Calculated properties

When the O-transfer step from adsorbed MoO2Br to the Mo(321) surface, MoO2Br* → MoOBr* + O* is calculated with RPBE//rev-vdW-DF2 (remark: no saddle was found on the path), the energy of the proposed path's top above the adsorbed reactant is 0.54 eV.